AgNiMg2 [Fm-3m, cubic] was studied in EAM (force field), where its elastic stiffness c11 equals 68.89 GPa, its elastic stiffness c12 equals 80.09 GPa and its elastic stiffness c44 equals 48.56 GPa.
Within MACE-MPA-0 (machine-learned potential), CoFe7 [Fm-3m, cubic] is found to have an elastic stiffness c11 of 68.95 GPa, an elastic stiffness c12 of 102.7 GPa, an elastic stiffness c44 of 90.46 GPa, an ω_max(Γ) of the simulation cell of 199.7 1/cm and an enthalpy of mixing ΔH_mix with respect to pure Fm-3m iron and Fm-3m cobalt of 6.785 meV atom⁻¹.
Zn3Ag4 [I4/mmm, tetragonal] was studied in PET-MAD-S 1.6 (machine-learned potential), where its elastic stiffness c11 equals 91.72 GPa, its elastic stiffness c12 equals 77.91 GPa, its elastic stiffness c13 equals 89.03 GPa, its elastic stiffness c33 equals 81.76 GPa and its elastic stiffness c44 equals 56.16 GPa.
RuMoWV [F-43m, cubic] was studied in SevenNet-l3i5 (machine-learned potential), where its elastic stiffness c11 equals 300.0 GPa, its elastic stiffness c12 equals 224.2 GPa and its elastic stiffness c44 equals -128.8 GPa.
Within PET-MAD-S 1.6 (machine-learned potential), Pd2TiZr [P4/mmm, tetragonal] is found to have an elastic stiffness c11 of 111.0 GPa, an elastic stiffness c12 of 120.5 GPa, an elastic stiffness c13 of 127.0 GPa, an elastic stiffness c33 of 212.9 GPa and an elastic stiffness c44 of 52.58 GPa.
Within PET-OMat-S (machine-learned potential), Ge [R-3m, rhombohedral] is found to have an elastic stiffness c11 of 98.34 GPa, an elastic stiffness c12 of 52.64 GPa, an elastic stiffness c13 of 74.20 GPa, an elastic stiffness c33 of 76.88 GPa and an elastic stiffness c44 of 43.35 GPa.
Sn4In2PdSr2 [I4/mmm, tetragonal] was studied in SevenNet-l3i5 (machine-learned potential), where its elastic stiffness c11 equals 49.06 GPa, its elastic stiffness c12 equals 48.67 GPa, its elastic stiffness c13 equals 32.63 GPa, its elastic stiffness c33 equals 74.74 GPa and its elastic stiffness c44 equals -11.05 GPa.
Within PBEsol, KIBr2 [R-3m, rhombohedral] is found to have an elastic stiffness c11 of 8.14 GPa, an elastic stiffness c12 of 6.72 GPa, an elastic stiffness c13 of 8.52 GPa, an elastic stiffness c33 of 21.78 GPa and an elastic stiffness c44 of 0.17 GPa.
Within HSE06, TaHf7 [Im-3m, cubic] (remark: doubtful: the cell is unstable against strain in DFT) is found to have an elastic stiffness c11 of 53.89 GPa, an elastic stiffness c12 of 131.8 GPa and an elastic stiffness c44 of 50.34 GPa.
BiCa2As [P4/mmm, tetragonal] was studied in PBEsol, where its elastic stiffness c11 equals 36.12 GPa, its elastic stiffness c12 equals 84.44 GPa, its elastic stiffness c13 equals 17.52 GPa, its elastic stiffness c33 equals 100.8 GPa and its elastic stiffness c44 equals 10.81 GPa.
Within MACE-MPA-0 (machine-learned potential), CoSc2Si2 [P4/mbm, tetragonal] (remark: doubtful: the cell is unstable against strain in DFT) is found to have an elastic stiffness c11 of -1129 GPa, an elastic stiffness c12 of 1373 GPa, an elastic stiffness c13 of 87.03 GPa, an elastic stiffness c33 of 198.7 GPa and an elastic stiffness c44 of 84.31 GPa.
Al5In [P4/mmm, tetragonal] was studied in SevenNet-0 (machine-learned potential), where its elastic stiffness c11 equals 83.93 GPa, its elastic stiffness c12 equals 52.99 GPa, its elastic stiffness c13 equals 51.33 GPa, its elastic stiffness c33 equals 77.09 GPa and its elastic stiffness c44 equals -0.38 GPa.